Computed values

Task: estimate the HSE06 result for triclinic Y2Zr5O13 (P1, no. 1).
Answer: computed band gap 5.5 eV

Task: estimate the HSE06 result for cubic Sr2AlAsO6 (Fm-3m, no. 225).
Answer: computed band gap 3.3 eV

Task: estimate the HSEsol result for tetragonal CsAg5Te3 (P4_2/mnm, no. 136).
Answer: computed band gap 0.5 eV

Task: estimate the HSE06 result for triclinic V6Si4O13F2 (P-1, no. 2).
Answer: computed band gap 3.5 eV

Task: estimate the HSE06 result for rhombohedral Y2ScO3N (R3m, no. 160).
Answer: computed band gap 3.2 eV

Task: estimate the HSE06 with spin-orbit coupling result for orthorhombic Cd2InSbTe2 (Imm2, no. 44).
Answer: computed band gap 0.8 eV

Task: estimate the HSE06 result for BeMoO4 (P-1).
Answer: computed band gap 5.0 eV

Q: What does r2SCANh give for beta-Mg3Sb2?
A: The computed band gap is 2.0 eV.
Experimentally, Mg3Sb2 (α, P-3m1) has a band gap of 0.82 eV (298 K).

Task: estimate the r2SCAN+U result for orthorhombic Na2Fe2F7 (Imma, no. 74).
Answer: computed band gap 0.7 eV

Q: What does HSE06 give for orthorhombic Sc2GaTiO6 (Pna2_1, no. 33)?
A: The computed band gap is 2.6 eV.

Task: estimate the HSEsol result for orthorhombic KAlGe (Pnma, no. 62).
Answer: computed band gap 0.4 eV

Q: What does r2SCAN give for orthorhombic Li2AcV2O6 (Pmma, no. 51)?
A: The computed band gap is 0.2 eV.

Task: estimate the r2SCANh result for rhombohedral Ba3(AsO4)2 (R-3m, no. 166).
Answer: computed band gap 6.2 eV

Task: estimate the r2SCAN+U result for monoclinic Ag2VO(P2O7) (P2_1/c, no. 14).
Answer: computed band gap 2.0 eV

Task: estimate the HSE06 result for monoclinic C3N (C2/m, no. 12).
Answer: computed band gap 0.3 eV

Task: estimate the HSE06 result for cubic Tl2CoF6 (F-43m, no. 216).
Answer: computed band gap 2.7 eV

Task: estimate the PBEsol result for Mo3C2H (P63/mmc).
Answer: computed band gap 0.0 eV

Q: What does HSE06 give for orthorhombic ZnBe5N4 (Pmmn, no. 59)?
A: The computed band gap is 3.0 eV.

Q: What does r2SCAN+U give for triclinic CoWO3(BO3) (P-1, no. 2)?
A: The computed band gap is 1.1 eV.

Q: What does HSE06 give for triclinic Li6Ba6In6NHOF36 (P1, no. 1)?
A: The computed band gap is 3.5 eV.

Task: estimate the r2SCAN result for monoclinic TiNF (P2_1/c, no. 14) (treated as non-magnetic).
Answer: computed band gap 1.7 eV

Q: What does optB88-vdW give for monoclinic BaTi2Te4 (P2/m, no. 10)?
A: The computed band gap is 0.0 eV.

Q: What does r2SCAN+U give for orthorhombic PbNiO(BO3) (Pnma, no. 62)?
A: The computed band gap is 0.2 eV.

Task: estimate the r2SCAN result for orthorhombic Cr2GaGe (Pmm2, no. 25).
Answer: computed band gap 0.0 eV